DFT results

[DFT (r2SCAN)] Li2BaMg(PO4)2 (P-3), at 300 K: cubic anharmonic force as a percentage of the harmonic force at classical thermal displacements = 14, four-phonon scattering as a percentage of all scattering of heat-carrying phonons = 10, 100 × κC/(κP + κC) = 13
[DFT (r2SCAN)] BaSrCaWO6 (F-43m) (remark: has imaginary modes; without LO-TO splitting): ω_max(Γ) = 861 cm⁻¹
[DFT (r2SCAN)] BaPd2S4 (P21/m): frequency of the most intense IR-active phonon = 469 cm⁻¹, maximum IR mode intensity = 171 km/mol, IR intensity summed over all modes = 849 km/mol, maximum polar-mode LO frequency ωLO = 476 cm⁻¹
[r2SCAN+rVV10] AgIn5S8 (P-42m), at 300 K: 50% thermal conductivity accumulation frequency at 100 nm grain size = 53 cm⁻¹, 90% thermal conductivity accumulation frequency at 100 nm grain size = 96 cm⁻¹
[DFT (r2SCAN)] Pb2ZrTiO6 (Cm): powder d_eff = 7.88 pm/V, maximum second-order NLO coefficient d for co-polarized fundamental and SH waves = 13.5 pm/V, Miller's delta = 0.072 pm/V
[r2SCAN with spin–orbit coupling] AgZn2InTe4 (I-42m) (remark: The undoped crystal's own electrons and holes change the coefficient by 10 μV/K or more up to 10¹⁸ per cm³ at 900 K, and the second set's often at heavier doping and lower temperature too. Those values hang on the gap, and on giving electrons and holes the same relaxation time. r2SCAN usually makes a gap too narrow. HSE06 gives these bands a gap of 1.28 eV): intrinsic S at T = 600 K (DOS scattering model) = -738 uV/K, intrinsic S at T = 900 K (DOS scattering model) = -491 uV/K
[DFT (r2SCAN)] IrSbP (P21/c): calculated smallest valence-to-conduction band separation at the same k-point = 1.15 eV, calculated Eg (with SOC) = 1.04 eV
[HSE06 with spin–orbit coupling] SrYAgSeS2 (Cmcm), electron carriers: thermopower S with 1e+18 carriers/cm³ at 300 K = -477 uV/K, thermopower S with 1e+19 carriers/cm³ at 300 K = -282 uV/K, thermopower S with 1e+20 carriers/cm³ at 300 K = -113 uV/K, thermopower S with 1e+21 carriers/cm³ at 300 K = -31 uV/K
[r2SCAN+U and HSE06] SrNiP2O7 (P21/c): ε_inf = 2.74, ionic contribution to the dielectric constant = 4.23, refractive index = 1.66, birefringence = 0.021, below-bandgap Fresnel reflectance = 0.061, electronic part of the polarisability (αel) = 12.1 Å³ per formula unit
[r2SCAN+U and HSE06] MnSc2SnO6 (R3): static k value = 15
[r2SCAN with spin–orbit coupling] Ga2GeSe (I-42d), p-type transport (remark: The undoped crystal's own electrons and holes change the coefficient by 10 μV/K or more up to 10¹⁸ per cm³ at 900 K, and the second set's often at heavier doping and lower temperature too. Those values hang on the gap, and on giving electrons and holes the same relaxation time. r2SCAN usually makes a gap too narrow. HSE06 gives these bands a gap of 1.14 eV): thermopower S with 1e+18 carriers/cm³ at 900 K = 459 uV/K, thermopower S with 1e+19 carriers/cm³ at 900 K = 504 uV/K, thermopower S with 1e+20 carriers/cm³ at 900 K = 313 uV/K, thermopower S with 1e+21 carriers/cm³ at 900 K = 140 uV/K
[DFT (r2SCAN)] Mg2Ti3O8 (C2/m): static k value = 39